{"formula": "α-cristobalite SiO2(101) with 4.9 single silanols per nm²", "case": "band of the bend of OH bonded to Si (the 2nd highest in wavenumber of 3 such; one mode per cell) at the reacting site after the step O-H* + Si(nPr)(OMe)3 → O-Si(nPr)(OMe)2* + MeOH, 1.6 nm² cell", "xc": "DFT (PBEsol)", "remark": "not checked against measurements; the product may have lower forms", "infrared intensity (per cell, field normal to the surface) [km/mol]": 4.0}
{"formula": "H/Si(110) (H-capped everywhere but the reacting site)", "case": "band of the Ge-H stretch of GeH bonded to Si (one mode per cell) at the reacting site after the step GeH3* → GeH* + H2(g) (at two bonded surface atoms (Si-GeH3 and Si-H)), 1.3 nm² surface cell", "xc": "DFT (PBEsol)", "remark": "not checked against measurements; the product may have lower forms", "infrared intensity (per cell, field normal to the surface) [km/mol]": 2.1}